Crystal & Space group & Case & Functional & Remark & Result & experimental value \\
\hline
Mn4AlC2As & P-6m2 & - & DFT (PBEsol) & without LO-TO splitting & highest phonon wavenumber at q = 0 (without LO–TO splitting) 638 1/cm & - \\
CuBiO2 (copper bismuth oxide) & C2/m & - & HSE06 hybrid DFT & - & calculated E_gap 2.3 eV & - \\
Mn-Pd-Ag compound MnPd14Ag & P4/mmm & - & r2SCAN meta-GGA & - & N(E) within ~0.4 eV of EF 1.149 states/eV per atom; spin polarization around the Fermi energy -19.75 %; maximum site-projected spin moment 4.303 μB & - \\
Ca2RhPt3Si4 & P-4m2 & neutral Ca-on-Pt antisite (4-fold site), 40-atom cell & HSE06 hybrid DFT & - & N(E) within ~0.4 eV of EF 0.329 states/eV per atom & - \\
Sn-Au compound SnAu & Pm-3m & (110) surface, film thickness 12.3 Å & r2SCAN meta-GGA & - & E_surf 0.4 J/m^2 & - \\
Au-Ag-Zn compound Au5Ag4Zn4 & I4/m & (110) surface, film thickness 21.3 Å & PET-OMat-S (machine-learned potential) & - & E_surf 0.9 J/m^2 & - \\
Au-Ag compound Au2Ag & I4/mmm & (001) surface, film thickness 18.4 Å & optB86b-vdW & - & workfunction 5.2 eV & - \\
Rb2Li4Br5Cl & C2 & - & HSE06 hybrid DFT & - & average volume per atom 27 Å^3/atom & - \\
chalcopyrite zinc tin nitride(110) slab & I-42d & film thickness 6.7 Å & HSE06 hybrid DFT & - & calculated minimum direct band gap 1.614 eV & - \\
BaMg11Zn & C2/m & neutral Ba vacancy, 52-atom cell & HSE06 hybrid DFT & - & N(E) within ~0.4 eV of EF 0.401 states/eV per atom & - \\
Co2AlSi2 (cobalt aluminum silicide) & P-3m1 & (10-10) surface, film thickness 13.5 Å & HSE06 hybrid DFT & - & N(E) within ~0.2 eV of EF 0.264 states/eV per atom & - \\
Ta-Pt-Zn compound TaPtZn2 & P4mm & W(Ta) defect, 1-in-8 replacement & rev-vdW-DF2 & doubtful: it includes the strain energy of another functional's geometry & substitution energy 0.7 eV & - \\
Co-Pt-Cu compound Co4Pt5Cu & P4/mmm & - & DFT (PBEsol) & - & N(E) within ~0.4 eV of EF 1.057 states/eV per atom; spin polarization around the Fermi energy -49.08 %; maximum site-projected spin moment 1.908 μB & - \\
Mg-Pt-In compound MgPtIn & I4mm & - & DFT (PBEsol) & - & stiffness matrix element C13 84.66 GPa; stiffness matrix element C33 161.6 GPa; stiffness matrix element C44 67.93 GPa; VRH Poisson's ratio 0.353 & - \\
Heusler HfNi2Al & Fm-3m & - & r2SCAN meta-GGA & - & cell parameter a 6.042 angstrom & a = 6.081 Å (Cu2MnAl type) \\
Ti-Sn compound Ti5Sn3 & P63/mcm & - & TM & - & N(E) within ~0.4 eV of EF 0.907 states/eV per atom & - \\
AgNCO & P21/m & Cl substituting for O, 1 in 8 & r2SCAN+D3(BJ) & - & d_avg (doped site to nearest atom) 2.591 angstrom & - \\
Mg2CdZnO4 & P3m1 & (11-20) surface, 5.0 Å film & HSE06 hybrid DFT & - & calculated minimum direct band gap 3.118 eV & - \\
ordered Ta0.75Nb0.25Co3 & Im-3m & - & MACE-MPA-0 (machine-learned potential) & - & Voigt–Reuss–Hill shear modulus 115.7 GPa; VRH Young's modulus 299.1 GPa; highest zone-center phonon frequency of the computed cell 259.9 1/cm; excess enthalpy over a mechanical mixture of Pm-3m TaCo3 and Pm-3m NbCo3 -1.900 meV/atom; VRH Poisson's ratio 0.292; polycrystalline longitudinal sound velocity 5.869 km/s & - \\
Ta-Rh compound TaRh3 & P63/mmc & (10-10) surface, film thickness 9.5 Å & HSE06 hybrid DFT & doubtful & N(E) within ~0.2 eV of EF 0.556 states/eV per atom & - \\
Mg-Y-Ag compound MgY2Ag & Fm-3m & Cu(Ag) defect, 1-in-8 replacement & HSE06 hybrid DFT & - & N(E) within ~0.4 eV of EF 0.711 states/eV per atom & - \\
4H(a)-tantalum(IV) selenide & - & La(Ta) defect (site 2 of 3), 1-in-16 replacement & r2SCAN meta-GGA & doubtful: the cells may differ in a second way, such as a distortion that only some of them made, so their differences needn't come from the stated change & N(E) within ~0.4 eV of EF 0.528 states/eV per atom & - \\
TiPo(11-20) slab & P63/mmc & film thickness 7.4 Å & r2SCAN meta-GGA & - & workfunction 4.0 eV & - \\
Hg2ZnTe3 (mercury zinc telluride) & I-4m2 & (100) surface, film thickness 9.0 Å & HSE06 hybrid DFT & - & ionization energy 5.4 eV & - \\
ThCr2Si2-type SmCo2Si2(101) slab & - & film thickness 7.2 Å & SOGGA & - & magnetic moment per atom 1.1 Bohr magnetons per atom & - \\
Ti3AlC & Pm-3m & Mg substituting for Al, 1 in 8 & r2SCAN meta-GGA & - & substitution energy 1.2 eV & - \\
NaCl-type uranium monoantimonide & - & V(U)^{0} defect, Sb-rich limit, 32-atom supercell & r2SCAN meta-GGA & doubtful: it includes the strain energy of another functional's geometry & defect formation enthalpy ΔHf 0.8 eV & - \\
Ga3Al2As3Sb2 & Cm & - & MGGAC & - & effective mass of electrons 0.28 m_0 & - \\
NaFe2Sb2 (sodium iron antimonide) & I4/mmm & - & DFT (PBEsol) & - & magnetic moment per atom 0.8 Bohr magnetons per atom & - \\
dimanganese boride(101) slab & I4/mcm & film thickness 6.3 Å & DFT (PBEsol) & doubtful & mean nearest-neighbour (NN) spacing 2.052 angstrom; vertical distance between the film's topmost and bottommost nuclei 5.021 angstrom; shortest nearest-neighbor distance 1.947 angstrom & - \\
Al4Zr2C5 (aluminum zirconium carbide) & R-3m & Hg(Al) defect (site 1 of 2), with 25% mercury & r2SCAN meta-GGA & - & cell parameter a 3.345 angstrom; unit cell dimension c 44.30 angstrom; mean distance between the dopant and its 4 nearest neighbours 2.280 angstrom; per-atom volume change ΔV/V0 8.266 % & - \\
BaMgY2O5 (barium magnesium yttrium oxide) & Immm & (100) surface, film thickness 7.5 Å & TPSS & - & ionization energy 4.0 eV & - \\